Within r2SCANh, La2NH3 [P-3m1] is found to have a formation energy from the elements of -1.02 eV/atom.
Within r2SCAN+U, CuVF7 [C2/m] is found to have a crystallographic density Dx of 3.91 g/cm3.